First-principles data

1. ordered NiGa0.25Al0.75 (P4/mmm): DFT-r2SCAN formation energy -0.60 eV per atom
2. BeZr2B3 (R-3), (4-2-23) face: DFT-r2SCAN work function 4.01 eV
3. Ca(OH)2 (P-3m1): r²SCAN+rVV10 E_exf per unit area 29.2 meV/Å^2, exfoliation energy excluding the vdW contribution 18.0 meV/Å^2
4. Sc2O2S (P6_3/mmc): DFT-HSE06 formation energy -3.23 eV per atom; vs lab value: formation enthalpy -1828 kJ/mol, or -3.789 eV/atom (hexagonal, 298 K)
5. CdPb2CaTe2O12 (P-3): DFT-HSE06 computed minimum direct band gap 2.93 eV, computed band gap with SOC 2.81 eV
6. ordered HfSb0.5As0.5 (Amm2): DFT-r2SCAN (remark: the magnetic order is undecided) maximum on-site magnetic moment 0.06 Bohr magnetons, μ_0M 0.02 T, abs((N_↑ − N_↓)/(N_↑ + N_↓)) at E_F 7 %, ferromagnetic stabilization energy relative to the lowest competing magnetic order 1 meV per magnetic atom
7. GaHf5Sb3 (P6_3/mcm): DFT-r2SCAN formation energy -0.62 eV per atom
8. V6LuS8 (P2/m): DFT-r2SCAN density 4.70 g/cc, formation energy with respect to competing phases 38 meV per atom, cohesive energy E_c 5.18 eV per atom
9. corundum-type Ta2Mg4O9 (P-3c1): DFT-r2SCAN computed minimum direct band gap 4.83 eV
10. Ho2ScRu2Si3 (Amm2): DFT-r2SCAN density 7.25 g/cc, formation energy with respect to competing phases 334 meV per atom, density of states at the Fermi energy 0.66 per eV per atom
11. Hf4SbTe (P4/nmm): DFT-r2SCAN net magnetization 0.00 μ_B/atom
12. Bi8GdGe7SbTe19 (Cm), (101) face: r²SCAN+rVV10 (remark: perhaps lowered by a distortion) surface formation energy 0.40 J/m²
13. TaAlN2 (P6_3/mmc): r²SCANh net magnetization 0.00 μ_B/atom
14. BeIr2SrB (Fdd2): DFT-r2SCAN B_0 144 GPa
15. GaAl2As3 (Cmc21): r²SCAN+rVV10 net magnetization 0.00 μ_B/atom
16. Ga2BeSe4 (I-4): r²SCAN+rVV10 formation energy -0.78 eV per atom